When TaTi3Si4 in Pmmm is calculated with optB88-vdW (remark: doubtful: it includes the strain energy of another functional's geometry), the formation energy per atom is -0.4 eV per atom.